First-principles data

G0W0@ωB97X-D3(BJ)//ωB97X-D3(BJ) predicts that gaseous Ru(NH2)3 (name: triamidoruthenium) (remark: not checked against measurements) has an EB of occupied level 7 (numbered from the HOMO, degenerate levels grouped) of 13.5 eV, an EB of occupied level 8 (numbered from the HOMO, degenerate levels grouped) of 16.0 eV and an EB of occupied level 9 (numbered from the HOMO, degenerate levels grouped) of 25.5 eV. RPBE//rev-vdW-DF2 predicts that the surface reaction SiH3CH3_ad → SiH2CH3_ad + H_ad on Si-terminated MoSi2(112) (tetragonal phase) in the presence of 6.5 coadsorbed Br per nm² (simulation cell of 1.24 nm² in the surface plane) (remark: the layer has a lower arrangement that the search missed; the surface itself rearranges; the layer rearranges into a higher form than its reference, and a lower one may exist) has a transition-state level on the energy profile, with the gas-phase reactant as zero of 2.22 eV. harmonic transition-state theory on RPBE//rev-vdW-DF2 gives the formation of OOH* and H* from H2O2* on the Ir(111) slab with Cp preadsorbed at a surface density of 1.9 nm⁻² (simulation cell of 1.61 nm² in the surface plane) (remark: an adsorbed state may be short-lived; the layer has a lower arrangement that the search missed) a log10 of the reverse rate constant in s⁻¹ at 300 °C, per site at unit coverages of 7.9. r2SCAN with semicore states gives a Ga atom (bonded to 4 O at 1.83 to 1.88 Å) in amorphous-phase Ga2O3 (pristine structure from quench run 7) (remark: such values missed their lab check; a learned potential made the glass) a ⁷¹Ga quadrupolar coupling constant C_Q of 7.4 MHz. r2SCAN+rVV10//rev-vdW-DF2 predicts that dissociation of adsorbed Zr(CH3C(CH2)CH3)Br3 into adsorbed ZrBr3 and adsorbed CH3C(CH2)CH3 on Al-terminated D023-ZrAl3(110) (remark: this method puts whole depositions too far uphill) has an energy of reaction with all species adsorbed separately of 0.55 eV. r2SCAN ΔSCF gives F at an interstitial site paired with Zr incorporated on the In sublattice in bixbyite indium oxide (Ia-3, cubic) (charge 0, on the In site with 6 O at 2.13 to 2.23 Å, atom: F with 1 Zr at 2.12 Å, 3 In at 2.21 to 2.73 Å and 6 O at 2.36 to 2.68 Å, part of the defect) (remark: such values missed their lab check, which had only other elements) a F 1s binding energy minus that of fluorine substituting for oxygen in charge state +1 of -1.26 eV, an initial-state contribution to the F 1s core-level shift relative to substitutional F on the O site in charge state +1 of -1.46 eV and a final-state screening term in ΔEB(F 1s) relative to F_O(q = +1) of 0.20 eV. r2SCAN with semicore states gives an O atom (bonded to 2 Ga and 2 Zn at 1.85 to 2.48 Å) in amorphous Ga-Zn oxide (Ga:Zn = 5:1) (defect-free, quenched sample 6) (remark: such values missed their lab check; a learned potential made the glass) a ¹⁷O NMR quadrupolar coupling parameter C_Q of 4.77 MHz. r2SCAN+rVV10 gives the etch step (*N)SiF3 + HF(g) + H2O(g) → *NH + H2O(g) + SiF4(g) (HF breaking the last Si-N back bond, with H2O as the proton's relay; once the site has reacted with 2 HF) on β-Si3N4(0001) (OH: 6.0 nm⁻², NH: 6.0 nm⁻²) (periodic slab with a lateral area of 1.50 nm²) (remark: the reference surface relaxed to a lower form; the surface is metastable, as it has a lower form) a ZPE correction to the transition-state energy relative to the separated reactants of 0.04 eV and a ΔE_ZPE (separated reactants → separated products) of 0.08 eV. ωB97M-V//ωB97X-D3(BJ) gives the gas-phase formation of GaH2F and SiH3F from GaHF2 and SiH4 via ligand exchange (remark: not checked against measurements) a Δ‡H at 298 K (singlet PES, referenced to separated reactants) of 20.1 kJ mol⁻¹. r2SCAN predicts that an In atom (bonded to 5 O; 3.55 Å from the defect) at interstitial H (charge -1; as H on metal; nearest metals Zn at 1.6 Å, Zn at 1.7 Å, In at 3.1 Å, In at 3.4 Å and Zn at 3.4 Å) in amorphous InGaZnO_x (In/Ga/Zn molar ratio 5/1/6) (remark: not checked against measurements; a learned potential made the glass; usually not the lowest form at this charge; includes a lasting rearrangement of the glass; without the cell's charged background, about 0.2 eV higher per unit of positive charge; with the core hole its sign may differ) has an In 1s binding energy shift in the initial-state approximation, relative to the In mean in the pristine film of 0.11 eV and an initial-state ΔBE(In 1s) vs. the same atom without the defect of -0.23 eV. HSE06//r2SCAN+rVV10 predicts that initially bare diamond(100), with symmetric dimers (2×1), after adsorbing 7.9 O per nm² (1.01 nm² cell) (remark: a rebuilt layer, which a real surface needn't reach; r2SCAN+rVV10 missed its lab check on level shifts; r2SCAN+rVV10's magnetism here may be an artefact) has a VBM of the upper half of the slab vs. vacuum of -8.83 eV and a conduction band edge of the slab's upper half on the absolute (vacuum) scale of -5.41 eV. optB86b-vdW on r2SCAN geometries predicts that vacancy-assisted Na migration in trinickel silicide (Ni3Si) (Pm-3m, cubic) (on the Ni sublattice, in a pair with one Ni vacancy) (remark: the same calculation in r2SCAN missed its lab check; an upper bound) has an Ea for diffusion at constant cv of 0.72 eV. HSE06 predicts that Al incorporated on the Si sublattice paired with Al incorporated on the Si sublattice in 4H-silicon carbide (4H polytype, charge 0, spin 1, on the quasi-cubic site of Si and the quasi-cubic site of Si, about Cs symmetry, nucleus: C with 2 Si at 1.83 to 1.84 Å and 2 Al at 1.98 to 1.99 Å, with the most spin) (remark: the ground state is unsure; probably depends on the cell's size) has a principal ¹³C hyperfine coupling constant of smallest magnitude of 1.75 MHz, a ¹³C hyperfine principal value A2 (intermediate in magnitude) of -6.16 MHz, a ¹³C hyperfine principal value Azz (largest in magnitude) of 41.0 MHz and a core polarisation term of the ¹³C isotropic HFCC of -21.1 MHz. r2SCAN-D4/SMD//B3LYP-D4 gives the aqueous cleavage of the Sn-O bond of Sn(OH)3-OIn(OH)2(H2O) (a cluster model of an oxide of In, Ga, Zn or Sn, such as IGZO or ITO) by H2O2 (keeping its O-O bond) (with 3 extra explicit water molecules and 1 M etchant, route where the new group first attaches to the metal) (remark: this method missed its lab check; the change with temperature is unreliable; the metal has fewer neighbors than in many solids, so may react far more easily than its film; the metal may hold too few waters; ωB97M-V's barriers on metals are below measured ones; forms with a further bridge, which can be much lower, were left out) a log10 of the Eyring rate constant per bond (s⁻¹) at 80 °C and 1 M etchant of 5.1. HSE06 gives Cu on La's site in hexagonal La2O3 (P-3m1) (charge +1, spin 1/2, about C1 symmetry, nucleus: La with 7 O at 2.33 to 2.78 Å, 2.78 Å from the atom with the most spin) (remark: a lower, rearranged state exists; the isotropic part lacks core polarization) a principal ¹³⁹La hyperfine coupling of smallest magnitude of -10.7 MHz, a lanthanum-139 principal hyperfine constant A2 (second largest in magnitude) of -11.9 MHz and a principal ¹³⁹La hyperfine coupling of largest magnitude of -14.4 MHz. r2SCAN + transition-state theory predicts that interstitial H in amorphous In-Sn-O with an In/Sn atomic ratio of 5/1 (155-atom supercell, sample 6) (remark: a learned potential made the glass; the activation energy is too high, to judge by measurements on In-Ga-Zn oxides) has a diffusion activation energy of the defect (charge state +1, 100–400 °C) of 1.13 eV and an Arrhenius pre-exponential of the diffusivity as log10(D0 in cm²/s), q = +1, T = 100–400 °C of -1.1. rev-vdW-DF2//r2SCAN+rVV10 gives GaAs(110) with one OH on each top Ga and one H on each top As, with adsorbed NH2 (coverage 0.74 per nm², reacted: NH3 (with H from the surface, unbound)) (remark: not checked against measurements; the surface is metastable, as it has a lower form; other products may be lower) a reactive adsorption energy from the gas (negative if exothermic) of -2.44 eV. r2SCAN predicts that a Ga atom (bonded to 4 O; 3.87 Å from the defect) at an O vacancy (charge 0; the missing O was bonded to 3 In; nearest metals In at 1.6 Å, In at 1.8 Å, In at 2.3 Å, Ga at 3.6 Å and In at 3.8 Å) in a-InGaO (In:Ga = 3:1) (remark: such values missed their lab check; a learned potential made the glass; the sign means little, as η is near 1) has a ⁷¹Ga quadrupolar coupling constant C_Q of 18.4 MHz and an EFG asymmetry parameter η of 0.91. TASK on r2SCAN geometries gives rhombohedral (R3m) InGaZnO4 in which 4% of the Ga is replaced by Ge ([Ge] = 4.9×10²⁰ cm⁻³) (Ga/Zn layer-ordered crystal, periodic neutral dopants, pristine r2SCAN cell, no SOC) (remark: the same calculation in HSE06 missed its lab check) an EF − EV of 3.321 eV, an optical band gap widening of 0.659 eV, an electron optical mass of 0.366 m₀ and an intraband plasma frequency of 1.36 eV. r2SCAN on HSE06 geometries predicts that an O-site vacancy paired with Hf incorporated on the Al sublattice in alpha-alumina (charge 0, spin 1/2, about C1 symmetry, nucleus: O with 4 Al at 1.85 to 2.02 Å, 3.27 Å from the atom with the most spin) has a CQ(¹⁷O) of 2.16 MHz and a local spin population from Voronoi analysis of 0.044 electrons. rev-vdW-DF2 gives one germanium atom incorporated on the silicon sublattice of TiSi at 0.7 Å below the Si/Ti-terminated (210) face (cell axes ordered b < c < a) (remark: this method missed its lab check on pure metals) a substitutional energy of Ge at the Si site (μ_Ge and μ_Si from the pure solids) of 0.08 eV and a seg. energy (ref. like site at depth 5.0 Å, negative favors this site) of -0.29 eV. rev-vdW-DF2 gives the decomposition of surface-bound CH3OH to surface-bound CH2OH and H on Mo(110) with 5.3 coadsorbed Cl atoms per nm² (simulation cell of 1.12 nm² in the surface plane) (remark: this method missed its lab check on clean surfaces' barriers; the barrier may be too high, as the path starts above the reactants' lowest state) an activation energy from the adsorbed reactant of 0.96 eV and a change in transition-state energy from the clean surface, with both energies relative to the gas of 0.44 eV. r2SCAN predicts that a freestanding 0.59-nm-thick (001)-oriented thin film of tantalum arsenide (TaAs) (I41md, tetragonal) (4-atomic-layer asymmetric slab, ordered N adsorption on the Ta-terminated top side at 8.4 × 10¹⁴ atoms/cm², 300 K, conduction along the low-conductance in-plane <100> axis) (remark: not checked against measurements; for the clean film: magnetic here, unlike the bulk, perhaps spuriously) has a ballistic conductance relative to the clean film along the same crystal direction of 1.00. PBEsol on r2SCAN geometries predicts that Ca migration by the vacancy mechanism in Mo3Al (Pm-3n) (on Mo's site, paired with a vacancy of Mo) (remark: not checked against measurements; an upper bound; activation energies built on it missed their lab check) has an energy barrier for migration parallel to [010] of 4.44 eV, an upper limit on the migration energy for diffusion in all three dimensions of 4.71 eV and a highest saddle-point energy for solute jumps, relative to the most stable solute–vacancy pair of 2.50 eV.